Crystal & Space group & Method & DFT bandgap change ΔE$_g$ on going to the ZrBeSi-type phase [eV] & Volume difference of the ZrBeSi-type polymorph relative to the original structure [%] \\
\hline
half-Heusler ZrPdPb & F$\bar{4}$3m & the relaxation of a second structure type (r²SCAN) & -0.44 & -9.6 \\
half-Heusler ScAuSn & F-43m & the relaxation of a second structure type (r²SCAN) & -0.23 & -8.3 \\